Simulation summary

Within GGA-PBEsol, the (010) surface of RuBiAs [No. 14] (6.4 Å film) is found to have a surface formation energy of 1.08 J/m².
Within N12, phosphorus replacing oxygen (2-fold site) in SrV3O7 [No. 59] (1 in 28) (remark: doubtful: it includes the strain energy of another functional's geometry) is found to have a ΔE_sub of 5.04 eV.